- IrTeBr [R3m]: HSE06 computed least direct gap 2.36 eV